formula  symmetry  functional  result
orthorhombic BrRhTe  Pnma, orthorhombic  r²SCAN  ρ 6.89 g/cm³; energy above the convex hull of competing phases 136 meV/atom; atomization energy per atom 3.44 eV atom⁻¹
tetragonal scandium ruthenium chloride (Sc₄Ru₃Cl₂)  I4/mmm, tetragonal  r²SCAN+rVV10  maximum directional plasma frequency ω_p,max 3.66 eV; plasma frequency spread Δω_p (max − min) 2.65 eV
cubic barium yttrium protactinium oxide (Ba₂YPaO₆)  Fm-3m, cubic  HSE06  calculated band gap 5.54 eV
rhombohedral thallium lead osmium oxide (Tl₂PbOsO₆)  R-3, rhombohedral  Boltzmann transport at a constant relaxation time (r²SCAN's bands fitted to HSE06's, with spin-orbit coupling)  Fermi surface complexity factor at a hole concentration of 10²¹ cm⁻³ and 600 K 5.2
Rb2Sn2O3  R-3m  HSE06  total (electronic + ionic) dielectric constant 9.7
hexagonal Yb-Sn compound Yb₂Sn  P6₃/mmc, hexagonal  PBEsol, Reuss's bound at 300 K  bulk modulus in the Reuss approximation at 300 K calculated with the PBEsol functional 42.6 GPa
Ba2BeF6  Fm-3m  HSE06  calculated band gap 8.89 eV
orthorhombic strontium lead silicide (Sr₂PbSi₂)  Cmmm, orthorhombic  r²SCAN  net magnetization 0.00 Bohr magnetons per atom